Computed values

r2SCAN+rVV10 predicts that a neutral S-site vacancy (site 3 of 3) in ZrSnS₃Se (Cm) (36-atom cell, from the pure elements) has a formation energy of 1.66 eV.
GW (G0W0@r2SCAN) gives MgZnHg₂SeTe₃ (Pmm2) a computed band gap of 1.16 eV.